Relaxed structures from a DFT study of N on Ge's site at the coherent twin boundary on (111) in Ge (Fd-3m)

They can include metastable forms, forms that only their symmetry keeps from distorting, and reference structures, such as a clean host or a free molecule. Many lattices were held, and may come from another functional. Learned potentials proposed many of the starting structures, and made any amorphous part.

A periodic cell with the fault and a point defect at one site (239 Ge and 1 N atoms), relaxed in r2SCAN:
240
Lattice="12.0491 -6.9566 0 0 13.9131 0 0 0 32.8123" pbc="T T T"
Ge 0 -0.001 0.317
Ge 10.075 -3.561 2.442
Ge 6.012 -3.471 2.447
N 0 -0.001 2.448
Ge 3.928 0.012 2.442
Ge 8.033 0 2.449
Ge 1.975 3.396 2.442
Ge 6.038 3.486 2.447
Ge 10.096 3.549 2.442
Ge 0 6.942 2.447
Ge 4.017 6.956 2.449
Ge 8.122 6.969 2.442
Ge 1.954 10.505 2.442
Ge 1.75 -1.011 3.156
Ge 0 2.022 3.157
Ge 10.3 5.946 3.156
Ge 8.026 -4.634 3.257
Ge 10.055 -1.21 3.26
Ge 5.974 -1.146 3.26
Ge 4.024 2.323 3.257
Ge 8.07 2.356 3.26
Ge 1.995 5.747 3.26
Ge 6.076 5.81 3.26
Ge 0 9.267 3.257
Ge 3.98 9.313 3.26
Ge 1.952 -1.126 5.645
Ge 0 2.253 5.646
Ge 10.098 5.83 5.645
Ge 8.036 -4.639 5.711
Ge 6.017 -1.154 5.709
Ge 10.041 -1.169 5.709
Ge 4.014 2.318 5.712
Ge 8.042 2.324 5.709
Ge 2.009 5.788 5.709
Ge 6.033 5.802 5.709
Ge 0 9.279 5.711
Ge 4.008 9.28 5.709
Ge 10.044 -5.799 6.541
Ge 3.982 -2.298 6.481
Ge 8.027 -2.321 6.531
Ge 2.006 1.158 6.541
Ge 6.026 1.167 6.531
Ge 10.047 1.155 6.531
Ge 0.001 4.598 6.481
Ge 4.023 4.636 6.531
Ge 8.068 4.658 6.481
Ge 2.003 8.112 6.531
Ge 6.023 8.123 6.531
Ge 0 11.598 6.541
Ge 10.043 -5.798 9.019
Ge 3.998 -2.308 8.98
Ge 8.028 -2.318 9.01
Ge 2.007 1.159 9.019
Ge 6.028 1.164 9.01
Ge 10.043 1.155 9.01
Ge 0 4.616 8.98
Ge 4.022 4.639 9.01
Ge 8.052 4.649 8.98
Ge 2.007 8.111 9.01
Ge 6.022 8.12 9.01
Ge 0 11.596 9.018
Ge 8.031 -4.637 9.835
Ge 2.006 -1.158 9.841
Ge 6.015 -1.16 9.822
Ge 10.047 -1.168 9.822
Ge 0 2.316 9.841
Ge 4.019 2.32 9.835
Ge 8.038 2.329 9.822
Ge 2.003 5.789 9.822
Ge 6.035 5.797 9.822
Ge 10.044 5.799 9.841
Ge 0 9.274 9.834
Ge 4.012 9.285 9.822
Ge 8.033 -4.637 12.293
Ge 2.009 -1.159 12.297
Ge 6.02 -1.16 12.283
Ge 10.045 -1.163 12.283
Ge 0 2.32 12.297
Ge 4.017 2.32 12.293
Ge 8.035 2.324 12.283
Ge 2.005 5.794 12.283
Ge 6.03 5.796 12.283
Ge 10.041 5.797 12.297
Ge 0 9.275 12.292
Ge 4.015 9.28 12.283
Ge 6.023 -3.477 13.109
Ge 10.04 -3.478 13.114
Ge 0 0 13.115
Ge 4.017 0.001 13.114
Ge 8.033 0 13.097
Ge 2.01 3.479 13.114
Ge 6.027 3.48 13.109
Ge 10.042 3.478 13.114
Ge 0 6.955 13.109
Ge 4.017 6.957 13.097
Ge 8.033 6.958 13.114
Ge 2.008 10.434 13.114
Ge 6.024 -3.478 15.571
Ge 10.041 -3.477 15.574
Ge 0 0 15.576
Ge 4.018 0.001 15.574
Ge 8.033 0 15.563
Ge 2.009 3.479 15.574
Ge 6.026 3.479 15.571
Ge 10.041 3.478 15.574
Ge 0 6.956 15.571
Ge 4.017 6.957 15.563
Ge 8.032 6.957 15.574
Ge 2.009 10.434 15.574
Ge 10.041 -5.797 16.395
Ge 4.017 -2.318 16.395
Ge 8.032 -2.317 16.392
Ge 2.009 1.16 16.395
Ge 6.027 1.16 16.392
Ge 10.04 1.158 16.392
Ge 0 4.638 16.394
Ge 4.018 4.64 16.392
Ge 8.033 4.638 16.395
Ge 2.01 8.115 16.392
Ge 6.023 8.116 16.392
Ge 0 11.594 16.395
Ge 10.041 -5.797 18.855
Ge 4.017 -2.318 18.856
Ge 8.033 -2.317 18.855
Ge 2.009 1.16 18.855
Ge 6.026 1.16 18.855
Ge 10.04 1.159 18.855
Ge 0 4.639 18.855
Ge 4.017 4.639 18.855
Ge 8.033 4.638 18.856
Ge 2.01 8.115 18.855
Ge 6.024 8.116 18.855
Ge 0.001 11.595 18.856
Ge 8.033 -4.637 19.674
Ge 2.009 -1.159 19.676
Ge 6.025 -1.159 19.678
Ge 10.042 -1.159 19.678
Ge 0 2.32 19.675
Ge 4.017 2.32 19.674
Ge 8.033 2.32 19.678
Ge 2.008 5.797 19.678
Ge 6.025 5.798 19.678
Ge 10.041 5.797 19.676
Ge 0 9.275 19.674
Ge 4.017 9.276 19.678
Ge 8.034 -4.638 22.133
Ge 2.009 -1.159 22.134
Ge 6.025 -1.16 22.137
Ge 10.043 -1.158 22.137
Ge 0 2.32 22.134
Ge 4.016 2.319 22.133
Ge 8.032 2.321 22.137
Ge 2.007 5.798 22.137
Ge 6.025 5.796 22.137
Ge 10.041 5.797 22.134
Ge 0 9.277 22.133
Ge 4.018 9.277 22.137
Ge 6.029 -3.48 22.964
Ge 10.042 -3.479 22.96
Ge 0 0 22.956
Ge 4.016 0.001 22.96
Ge 8.033 0.001 22.958
Ge 2.008 3.478 22.96
Ge 6.021 3.477 22.963
Ge 10.042 3.48 22.96
Ge 0.001 6.961 22.963
Ge 4.017 6.957 22.958
Ge 8.034 6.957 22.96
Ge 2.008 10.436 22.96
Ge 6.033 -3.483 25.448
Ge 10.043 -3.48 25.442
Ge 0 0 25.437
Ge 4.014 0 25.442
Ge 8.033 0 25.438
Ge 2.007 3.477 25.442
Ge 6.017 3.474 25.448
Ge 10.042 3.481 25.442
Ge 0 6.966 25.448
Ge 4.017 6.957 25.438
Ge 8.035 6.957 25.442
Ge 2.008 10.438 25.442
Ge 8.044 -4.644 26.283
Ge 2.006 -1.157 26.267
Ge 6.025 -1.16 26.26
Ge 10.042 -1.159 26.26
Ge 0 2.316 26.267
Ge 4.005 2.313 26.283
Ge 8.032 2.319 26.261
Ge 2.008 5.798 26.26
Ge 6.025 5.797 26.26
Ge 10.044 5.799 26.267
Ge 0 9.289 26.283
Ge 4.017 9.276 26.261
Ge 2.004 -1.157 28.727
Ge 6.025 -1.162 28.716
Ge 10.043 -1.158 28.716
Ge 0 2.314 28.727
Ge 3.996 2.307 28.75
Ge 8.031 2.32 28.716
Ge 2.007 5.798 28.716
Ge 6.025 5.795 28.716
Ge 10.045 5.8 28.727
Ge 4.019 9.276 28.716
Ge 8.053 -4.649 28.75
Ge 0 9.299 28.75
Ge 4.016 -2.318 29.534
Ge 8.035 -2.319 29.534
Ge 6.023 1.158 29.534
Ge 10.04 1.162 29.534
Ge 0 4.637 29.534
Ge 4.014 4.637 29.534
Ge 8.034 4.638 29.534
Ge 2.009 8.118 29.534
Ge 6.026 8.114 29.534
Ge 10.073 -5.815 29.59
Ge 1.977 1.141 29.59
Ge 0 11.631 29.59
Ge 4.011 -2.316 31.991
Ge 8.029 -2.317 31.99
Ge 6.028 1.161 31.99
Ge 10.042 1.156 31.99
Ge 0 4.631 31.991
Ge 4.02 4.639 31.99
Ge 8.039 4.641 31.991
Ge 2.008 8.112 31.99
Ge 6.022 8.118 31.99
Ge 10.079 -5.819 32.076
Ge 1.97 1.137 32.077
Ge 0 11.638 32.076
Ge 6.02 -3.476 32.803
Ge 10.036 -3.479 32.806
Ge 4.019 0.005 32.807
Ge 8.033 0 32.808
Ge 2.014 3.478 32.806
Ge 6.03 3.481 32.803
Ge 10.045 3.474 32.806
Ge 0 6.951 32.803
Ge 4.017 6.956 32.808
Ge 8.031 6.962 32.807
Ge 2.005 10.43 32.806

A periodic cell with the fault and a point defect at one site (239 Ge and 1 N atoms), relaxed in r2SCAN:
240
Lattice="12.0491 -6.9566 0 0 13.9131 0 0 0 32.8123" pbc="T T T"
Ge 0 0 2.124
Ge 6.029 -3.481 2.447
Ge 10.044 -3.474 2.444
Ge 4.018 -0.005 2.444
Ge 8.032 0 2.443
Ge 2.004 3.483 2.444
Ge 6.019 3.476 2.447
Ge 10.035 3.479 2.444
Ge -0.001 6.962 2.447
Ge 4.016 6.957 2.443
Ge 8.03 6.952 2.444
Ge 2.013 10.436 2.444
Ge 1.97 -1.138 3.174
Ge -0.001 2.276 3.174
Ge 10.077 5.819 3.174
Ge 8.038 -4.641 3.258
Ge 6.027 -1.161 3.26
Ge 10.04 -1.155 3.26
Ge 4.01 2.316 3.258
Ge 8.029 2.317 3.26
Ge 2.007 5.801 3.26
Ge 6.021 5.795 3.26
Ge -0.001 9.282 3.258
Ge 4.019 9.274 3.26
Ge 8.033 -4.638 5.712
Ge 6.022 -1.158 5.713
Ge 10.039 -1.162 5.713
Ge 1.976 -1.142 5.658
Ge -0.001 2.282 5.658
Ge 4.015 2.318 5.712
Ge 8.034 2.319 5.713
Ge 2.008 5.795 5.713
Ge 6.025 5.799 5.712
Ge 10.071 5.815 5.658
Ge -0.001 9.276 5.712
Ge 4.013 9.275 5.713
Ge 10.044 -5.8 6.524
Ge 3.995 -2.308 6.501
Ge 8.029 -2.321 6.535
Ge 2.003 1.157 6.524
Ge 6.024 1.162 6.535
Ge 10.043 1.158 6.535
Ge -0.001 4.614 6.501
Ge 4.018 4.636 6.535
Ge 8.052 4.649 6.501
Ge 2.005 8.114 6.535
Ge 6.024 8.119 6.535
Ge -0.001 11.599 6.524
Ge 10.044 -5.8 9.007
Ge 4.006 -2.314 8.992
Ge 8.03 -2.32 9.014
Ge 2.005 1.157 9.007
Ge 6.025 1.16 9.014
Ge 10.041 1.157 9.014
Ge -0.001 4.626 8.992
Ge 4.018 4.637 9.014
Ge 8.042 4.643 8.992
Ge 2.007 8.114 9.014
Ge 6.023 8.117 9.014
Ge -0.001 11.597 9.007
Ge 8.034 -4.64 9.834
Ge 2.006 -1.159 9.835
Ge 6.018 -1.161 9.829
Ge 10.044 -1.165 9.829
Ge -0.001 2.316 9.834
Ge 4.014 2.317 9.834
Ge 8.034 2.324 9.829
Ge 2.004 5.792 9.829
Ge 6.03 5.795 9.829
Ge 10.042 5.797 9.835
Ge -0.001 9.277 9.834
Ge 4.014 9.28 9.829
Ge 8.035 -4.639 12.292
Ge 2.008 -1.16 12.293
Ge 6.022 -1.162 12.289
Ge 10.044 -1.162 12.289
Ge 0 2.318 12.293
Ge 4.015 2.317 12.292
Ge 8.033 2.321 12.289
Ge 2.006 5.795 12.289
Ge 6.027 5.795 12.289
Ge 10.041 5.796 12.293
Ge 0 9.276 12.292
Ge 4.016 9.278 12.289
Ge 6.026 -3.48 13.112
Ge 10.041 -3.479 13.114
Ge 0 -0.001 13.113
Ge 4.016 -0.001 13.114
Ge 8.033 -0.001 13.106
Ge 2.008 3.477 13.114
Ge 6.024 3.477 13.112
Ge 10.041 3.478 13.114
Ge 0 6.957 13.112
Ge 4.016 6.956 13.106
Ge 8.033 6.955 13.114
Ge 2.009 10.434 13.114
Ge 6.026 -3.48 15.574
Ge 10.042 -3.479 15.575
Ge 0.001 -0.001 15.575
Ge 4.017 -0.001 15.575
Ge 8.033 -0.001 15.569
Ge 2.009 3.478 15.575
Ge 6.024 3.477 15.575
Ge 10.041 3.478 15.575
Ge 0.001 6.957 15.575
Ge 4.017 6.956 15.569
Ge 8.033 6.955 15.575
Ge 2.009 10.434 15.575
Ge 10.042 -5.798 16.396
Ge 4.018 -2.32 16.396
Ge 8.034 -2.319 16.396
Ge 2.009 1.159 16.396
Ge 6.026 1.158 16.396
Ge 10.04 1.159 16.396
Ge 0.001 4.638 16.396
Ge 4.017 4.638 16.396
Ge 8.033 4.637 16.396
Ge 2.01 8.115 16.396
Ge 6.025 8.114 16.396
Ge 0.001 11.593 16.396
Ge 10.042 -5.798 18.857
Ge 4.018 -2.32 18.857
Ge 8.035 -2.318 18.858
Ge 2.009 1.159 18.857
Ge 6.026 1.158 18.858
Ge 10.041 1.159 18.858
Ge 0.001 4.639 18.857
Ge 4.017 4.638 18.858
Ge 8.033 4.637 18.857
Ge 2.011 8.116 18.858
Ge 6.025 8.114 18.858
Ge 0.001 11.594 18.857
Ge 8.034 -4.638 19.676
Ge 2.01 -1.16 19.677
Ge 6.026 -1.161 19.68
Ge 10.043 -1.159 19.681
Ge 0.001 2.32 19.677
Ge 4.017 2.318 19.676
Ge 8.032 2.319 19.681
Ge 2.008 5.798 19.681
Ge 6.025 5.795 19.681
Ge 10.041 5.796 19.677
Ge 0.001 9.275 19.676
Ge 4.019 9.276 19.68
Ge 8.035 -4.638 22.134
Ge 2.011 -1.16 22.135
Ge 6.026 -1.162 22.14
Ge 10.044 -1.157 22.14
Ge 0.001 2.321 22.135
Ge 4.016 2.318 22.134
Ge 8.031 2.32 22.14
Ge 2.007 5.8 22.14
Ge 6.025 5.794 22.14
Ge 10.041 5.797 22.135
Ge 0.001 9.277 22.134
Ge 4.021 9.277 22.14
Ge 6.032 -3.482 22.97
Ge 10.041 -3.478 22.961
Ge 0.001 0 22.953
Ge 4.018 0.001 22.961
Ge 8.034 0 22.96
Ge 2.01 3.479 22.961
Ge 6.019 3.475 22.97
Ge 10.042 3.478 22.961
Ge 0.001 6.964 22.97
Ge 4.017 6.957 22.96
Ge 8.033 6.957 22.961
Ge 2.009 10.435 22.961
Ge 10.043 -3.477 25.442
Ge 0.001 0.001 25.433
Ge 4.017 -0.001 25.442
Ge 8.034 0.001 25.44
Ge 2.007 3.48 25.442
Ge 10.04 3.48 25.442
Ge 4.017 6.957 25.44
Ge 8.034 6.956 25.442
Ge 2.011 10.436 25.442
Ge 6.04 -3.486 25.458
Ge 6.01 3.47 25.458
Ge 0.001 6.975 25.458
Ge 8.054 -4.649 26.295
Ge 2.008 -1.158 26.257
Ge 6.028 -1.162 26.264
Ge 10.043 -1.155 26.264
Ge 0.001 2.319 26.257
Ge 3.996 2.308 26.295
Ge 8.029 2.319 26.264
Ge 2.008 5.802 26.264
Ge 6.023 5.795 26.264
Ge 10.043 5.798 26.257
Ge 0.001 9.301 26.295
Ge 4.021 9.276 26.264
Ge 2.006 -1.157 28.712
Ge 6.027 -1.164 28.72
Ge 10.045 -1.153 28.72
Ge 0 2.317 28.712
Ge 8.027 2.321 28.72
Ge 2.005 5.803 28.72
Ge 6.022 5.792 28.72
Ge 10.044 5.8 28.712
Ge 4.023 9.277 28.72
Ge 8.068 -4.657 28.77
Ge 3.982 2.3 28.77
Ge 0 9.317 28.77
Ge 4.014 -2.317 29.534
Ge 8.041 -2.322 29.539
Ge 6.017 1.155 29.539
Ge 10.041 1.17 29.539
Ge 0 4.636 29.534
Ge 4.008 4.634 29.539
Ge 8.035 4.64 29.534
Ge 2.009 8.127 29.539
Ge 6.033 8.112 29.538
Ge 10.098 -5.829 29.603
Ge 1.951 1.127 29.604
Ge 0 11.662 29.604
Ge 8.069 -2.355 31.991
Ge 4.024 -2.323 31.992
Ge 5.974 1.147 31.991
Ge 10.055 1.211 31.991
Ge 0 4.647 31.991
Ge 3.979 4.601 31.991
Ge 8.025 4.634 31.991
Ge 6.075 8.103 31.99
Ge 1.994 8.167 31.991
Ge 10.298 -5.945 32.096
Ge 1.75 1.011 32.097
Ge 0 11.893 32.096
Ge 6.037 -3.485 32.803
Ge 10.096 -3.548 32.808
N 0.001 0 32.808
Ge 3.928 -0.012 32.809
Ge 8.033 0.001 32.801
Ge 1.953 3.408 32.809
Ge 6.011 3.471 32.803
Ge 10.074 3.562 32.809
Ge 8.121 6.945 32.808
Ge 0 6.972 32.803
Ge 4.016 6.957 32.801
Ge 1.975 10.518 32.809
